{"formula": "RuSe2", "sg": "C2/m", "xc": "r2SCAN+rVV10", "⟨V_Bader⟩(Ru) [Å^3]": 14.1, "⟨V_Bader⟩(Se) [Å^3]": 23.8}